Computed values

With PBE, we obtain for YRe₂ in P6₃/mmc a density of states within about 0.4 eV of the Fermi energy of 0.757 states/eV per atom.
Calculations on FeNiTlTeS in C222₁ with SCAN (remark: not the ground state) yield a density of states within about 0.4 eV of the Fermi energy of 0.579 states/eV per atom, a spin polarization near the Fermi level of 5.15 % and a maximum atom-resolved spin moment of 2.829 μ_B.
With optB88-vdW, we obtain for a neutral Al vacancy in Zr2AlN in P63/mmc (32-atom cell) a density of states within about 0.4 eV of the Fermi energy of 0.480 states/eV per atom.
Calculations on NbSiC₂ in P6₃mc with r2SCAN yield a density of states within about 0.4 eV of the Fermi energy of 0.368 states/eV per atom.
With PBEsol, we obtain for La substituting for Ca in CaIn2Si2 in P4mm (25% La) a density of states within about 0.4 eV of the Fermi energy of 0.214 states/eV per atom.
Calculations on cubic Laves phase Au₂Na with PBE yield a density of states within about 0.4 eV of the Fermi energy of 0.258 states/eV per atom.
Calculations on a neutral vacancy on the Si sublattice (V_Si) (site 6 of 6) in HfZrTi₂Si₈ in Amm2 (calculated in a cell of 36 atoms) with r2SCAN yield a density of states within about 0.4 eV of the Fermi energy of 0.266 states/eV per atom.
With GFN1-xTB (tight binding), we obtain for a substitutional Mg impurity at the Si site (Mg_Si) (site 1 of 5) in CSi₉ in I-4m2 (on 1 of 45 sublattice sites) (remark: doubtful: the average over energy may be far from the value at the Fermi level itself, and can even change the other way) a density of states within about 0.4 eV of the Fermi energy of 0.094 states/eV per atom.
Calculations on a neutral vacancy on the Pd sublattice (V_Pd) in cubic Laves phase SrPd₂ (calculated in a cell of 24 atoms) with r2SCAN yield a density of states within about 0.4 eV of the Fermi energy of 0.361 states/eV per atom.
With PBEsol, we obtain for ZrTa₂Ga₉ in C2/m a density of states within about 0.4 eV of the Fermi energy of 0.214 states/eV per atom.
With r2SCAN+rVV10, we obtain for Cl substituting for S (next to 3 Ti) in Na2CuTiS4 in P-6m2 (25% Cl) a density of states within about 0.4 eV of the Fermi energy of 0.319 states/eV per atom.
With r2SCAN+rVV10, we obtain for In substituting for Ti in TiPtS4 in P-3m1 (1 in 4) a density of states within about 0.4 eV of the Fermi energy of 0.163 states/eV per atom.
Calculations on CdZnPF in P-6m2 with LAK yield a density of states within about 0.4 eV of the Fermi energy of 0.055 states/eV per atom.
Calculations on a neutral Cu-on-Al antisite in PtCuAl4 in I422 (24-atom cell) with PBEsol yield a density of states within about 0.4 eV of the Fermi energy of 0.369 states/eV per atom.
With PBEsol, we obtain for Co₂NiPtB₂ in Fmm2 (remark: doubtful: the average over energy may be far from the value at the Fermi level itself, and can even change the other way) a density of states within about 0.4 eV of the Fermi energy of 0.874 states/eV per atom and a spin polarization near the Fermi level of -28.65 %.
Calculations on Re₇B₃ in P6₃mc with rev-vdW-DF2 yield a density of states within about 0.4 eV of the Fermi energy of 0.517 states/eV per atom.
Calculations on ordered Zr₀.₂₅Ti₀.₇₅Si₂ in Amm2 with PBEsol yield a density of states within about 0.4 eV of the Fermi energy of 0.287 states/eV per atom.
With r2SCAN, we obtain for a neutral vacancy on the Ge sublattice (V_Ge) in Si₃GeSn₂ in P3m1 (calculated in a cell of 24 atoms) (remark: doubtful) a density of states within about 0.4 eV of the Fermi energy of 0.230 states/eV per atom.
Calculations on Si substituting for As in In2PAs in R-3m (25% Si) with LDA yield a density of states within about 0.4 eV of the Fermi energy of 0.462 states/eV per atom.
Calculations on Ge2SbGaTe5 in P3m1 with PBEsol yield a density of states within about 0.4 eV of the Fermi energy of 0.338 states/eV per atom.
Calculations on Zr5C3Si2 in C2/m with optB86b-vdW yield a density of states within about 0.4 eV of the Fermi energy of 0.305 states/eV per atom.
Calculations on hcp aluminum with r2SCAN (remark: doubtful) yield a density of states within about 0.4 eV of the Fermi energy of 0.465 states/eV per atom.
Calculations on Co3Ga in P63/mmc with PBE yield a density of states within about 0.4 eV of the Fermi energy of 1.326 states/eV per atom, a spin polarization near the Fermi level of -65.49 % and a maximum atom-resolved spin moment of 1.278 μ_B.
Calculations on the (11-20) surface plane of VSe (vanadium monoselenide) in P6₃/mmc (thickness t = 7.3 Å) with r2SCAN+rVV10 (remark: not the ground state) yield a density of states within about 0.4 eV of the Fermi energy of 0.656 states/eV per atom, a spin polarization near the Fermi level of 51.04 % and a maximum atom-resolved spin moment of 2.527 μ_B.